- KRbLaYS4 in P2/m: PBEsol bulk modulus K 43 GPa
- rhombohedral AuRhTe2 in R-3m: PBEsol bulk modulus K 80 GPa
- rhombohedral Al7P2As2Sb3 in R3m: PBEsol bulk modulus K 65 GPa
- HfNb3Mo2N6 in P3m1: PBEsol bulk modulus K 336 GPa
- cubic Cs2OsZnC6N6 in Fm-3m: MACE-MPA-0 (machine-learned potential) bulk modulus K 60 GPa
- hexagonal Sr2Cu2PAs in P-6m2: PET-OMat-S (machine-learned potential) bulk modulus K 60 GPa
- FrKCl2 in R-3m: PET-MAD-S 1.6+D3(BJ) (machine-learned potential) bulk modulus K 15 GPa
- trigonal Pb2LaS3 in P-3m1: PET-OMat-S (machine-learned potential) bulk modulus K 30 GPa
- rhombohedral Ti2Pt2GeSi in R3m: PET-OMat-S (machine-learned potential) bulk modulus K 158 GPa
- GaAl4PAs4 in Imm2: HSE06 bulk modulus K 78 GPa
- rhombohedral Cd3Hg2S4Se in R3m: PBEsol bulk modulus K 59 GPa
- tetragonal AgCuTl2Te4 in I-4: PET-MAD-S 1.6 (machine-learned potential) bulk modulus K 43 GPa